Calculated properties

At the DFT-PBE level, the (100) surface of theta-Al2O3 [C2/m] (5.8 Å film) shows an electron affinity of 2.84 eV. Experiment gives Al2O3 (phase not stated) an electron affinity of 1 eV.